Calculated properties

r2SCAN gives the (0001) surface of Ti2Co3Ga (P-3m1) (ending in Ga over Co and, on the other side, ending in Co over Ti) a mean surface energy of 2.71 J/m² and a mean tensile surface stress averaged over directions of 1.0 N/m.
r2SCAN gives a MnFeCuGe2(100) slab (Pmma) (terminated by MnCu over FeGe2 and, on the other side, terminated by FeGe2 over MnCu) a mean surface energy of 1.40 J/m² and a mean tensile surface stress averaged over directions of 0.2 N/m.
r2SCAN predicts that a Mn11Pd21(111) slab (P4/mmm) (terminated by Mn7Pd9 over Mn4Pd12 and, on the other side, terminated by Mn4Pd12 over Mn7Pd9) has a mean surface energy of 1.52 J/m² and a mean tensile surface stress averaged over directions of 1.4 N/m.
r2SCAN predicts that a Ca3Mg3In2Ga(11-21) slab (P-62m) (terminated by 2 In over 2 Ca and, on the other side, terminated by Mg over Ga) has a mean surface energy of 0.78 J/m² and a mean tensile surface stress averaged over directions of 0.2 N/m.
r2SCAN predicts that a Co2AlSi(111) slab (Fm-3m) (terminated by a half layer of Co over Al and, on the other side, terminated by a half layer of Co over Si) has a mean surface energy of 2.31 J/m² and a mean tensile surface stress averaged over directions of 3.1 N/m.
r2SCAN gives a Sc3Pt2Au(001) slab (P4/mmm) (terminated by Au over Sc and, on the other side, terminated by Sc over Pt, Sc and Pt) a mean surface energy of 1.50 J/m² and a mean tensile surface stress averaged over directions of 1.1 N/m.
r2SCAN gives a Hf3NbC2N2(0001) slab (R-3m) (terminated by N over Hf and, on the other side, terminated by Hf over C) a mean surface energy of 2.84 J/m² and a mean tensile surface stress averaged over directions of -1.8 N/m.
r2SCAN predicts that a Sr3Nb4O12(110) slab (Im-3) (terminated by 2 O over Sr2Nb2O2 and, on the other side, terminated by 2 O over O) has a mean surface energy of 1.43 J/m² and a mean tensile surface stress averaged over directions of 0.6 N/m.